Computed values

PBEsol+D3 run on beta-Sn in I4₁/amd finished: electronic density of states near the Fermi level (within about 0.2 eV) = 0.483 states/eV per atom, Fermi velocity averaged over the Fermi surface = 12.56 10⁵ m/s
WC run on SnVMoS₆ in P3m1, P = 2 GPa finished: electronic density of states near the Fermi level (within about 0.2 eV) = 0.310 states/eV per atom, spin polarization near the Fermi level = 37.66 %, largest on-site spin moment = 1.034 μB
HSE06 run on IrCo in Pm3̄m (remark: not the ground state) finished: electronic density of states near the Fermi level (within about 0.2 eV) = 0.302 states/eV per atom, spin polarization near the Fermi level = -64.14 %, G_VRH = 118.1 GPa, isotropic Young's modulus in the Voigt–Reuss–Hill (VRH) scheme = 307.2 GPa, stiffness matrix element C11 = 339.1 GPa, stiffness matrix element C12 = 215.2 GPa
r2SCAN run on Mo₅Pt₄Mn in P4/mmm (remark: doubtful) finished: electronic density of states near the Fermi level (within about 0.2 eV) = 0.819 states/eV per atom
PBEsol run on Mg₃Ag₂P₂Te in P4/mmm finished: electronic density of states near the Fermi level (within about 0.2 eV) = 0.398 states/eV per atom
WC run on Ga2Mg5Bi in I4/mmm, +1.6% biaxial strain in the (001) plane finished: electronic density of states near the Fermi level (within about 0.2 eV) = 0.415 states/eV per atom
HSE06 run on LaZnAl in P6₃mc, using the LaZnIn cell parameters finished: electronic density of states near the Fermi level (within about 0.2 eV) = 0.104 states/eV per atom
PBEsol run on YCd₂Ga₂ in I4/mmm finished: electronic density of states near the Fermi level (within about 0.2 eV) = 0.233 states/eV per atom
PBEsol+U run on MgLuNi₂P₂ in P3̄m1, using the MgLaNi₂P₂ cell parameters finished: electronic density of states near the Fermi level (within about 0.2 eV) = 0.590 states/eV per atom
PBEsol run on HfCrIr6 in P4/mmm finished: electronic density of states near the Fermi level (within about 0.2 eV) = 0.672 states/eV per atom, spin polarization near the Fermi level = 24.92 %, largest on-site spin moment = 0.864 μB, orbital moment m_orb of the most strongly magnetic element = 0.018 μB, G_VRH = 199.2 GPa, isotropic Young's modulus in the Voigt–Reuss–Hill (VRH) scheme = 496.2 GPa
BEEF-vdW run on Co₅Pd₂ in C2/m finished: electronic density of states near the Fermi level (within about 0.2 eV) = 0.945 states/eV per atom, spin polarization near the Fermi level = -76.34 %, largest on-site spin moment = 1.784 μB
PBEsol run on InTiPt₆ in P4/mmm finished: electronic density of states near the Fermi level (within about 0.2 eV) = 0.535 states/eV per atom
r²SCAN+D3(BJ) run on D03 Cu₃Sn, P = 16 GPa finished: electronic density of states near the Fermi level (within about 0.2 eV) = 0.184 states/eV per atom, Fermi velocity averaged over the Fermi surface = 13.61 10⁵ m/s
r2SCAN run on Sr₂Cu₂Al in R3̄m finished: electronic density of states near the Fermi level (within about 0.2 eV) = 0.649 states/eV per atom
HSE06 run on Fe₂Co in Cmcm finished: electronic density of states near the Fermi level (within about 0.2 eV) = 0.274 states/eV per atom, spin polarization near the Fermi level = -31.62 %, largest on-site spin moment = 2.996 μB
r2SCAN run on TiMoTaC3 in P3m1, at 16 GPa finished: electronic density of states near the Fermi level (within about 0.2 eV) = 0.362 states/eV per atom
SCAN+rVV10 run on Ca2Ir2Al in Immm, +0.75% uniaxial strain along [001] finished: electronic density of states near the Fermi level (within about 0.2 eV) = 0.452 states/eV per atom
PBEsol run on Li₂CdTl in F4̄3m finished: electronic density of states near the Fermi level (within about 0.2 eV) = 0.254 states/eV per atom, Fermi velocity averaged over the Fermi surface = 10.97 10⁵ m/s, G_VRH = 18.59 GPa, isotropic Young's modulus in the Voigt–Reuss–Hill (VRH) scheme = 47.96 GPa, stiffness matrix element C11 = 46.16 GPa, stiffness matrix element C12 = 34.07 GPa
PBEsol run on TaVSi₂As₂ in P4mm, biaxially strained by +2.4% in the (110) plane finished: electronic density of states near the Fermi level (within about 0.2 eV) = 0.265 states/eV per atom, E_strain = 20.35 meV per atom, mean in-plane stress σ_∥ (positive = tensile) = 8.669 GPa
PBEsol run on In₂SnSTe₂ in P3m1 finished: electronic density of states near the Fermi level (within about 0.2 eV) = 0.474 states/eV per atom
r2SCAN run on Fe6IrGa in R-3m finished: electronic density of states near the Fermi level (within about 0.2 eV) = 0.485 states/eV per atom, spin polarization near the Fermi level = -28.73 %, G_VRH = 71.19 GPa, isotropic Young's modulus in the Voigt–Reuss–Hill (VRH) scheme = 188.7 GPa, stiffness matrix element C11 = 325.0 GPa, stiffness matrix element C12 = 134.0 GPa
PBEsol run on Heusler MnNi₂Sb in Fm3̄m, uniaxial strain ∥ [001]: +1% finished: electronic density of states near the Fermi level (within about 0.2 eV) = 0.549 states/eV per atom, Fermi velocity averaged over the Fermi surface = 4.532 10⁵ m/s, spin polarization near the Fermi level = -10.86 %, largest on-site spin moment = 3.490 μB, E_strain = -0.116 meV per atom, uniaxial normal stress (compression negative) = -0.120 GPa
r²SCAN+rVV10 run on Hf₂CoCu₃Al₂ in P3m1, uniaxial strain ∥ [112̄0]: +1.6% finished: electronic density of states near the Fermi level (within about 0.2 eV) = 0.484 states/eV per atom, E_strain = 2.560 meV per atom, uniaxial normal stress (compression negative) = 3.447 GPa
PBEsol run on RuPtNiAl in F4̄3m (remark: doubtful: the average over energy may be far from the value at the Fermi level itself, and can even change the other way) finished: electronic density of states near the Fermi level (within about 0.2 eV) = 1.444 states/eV per atom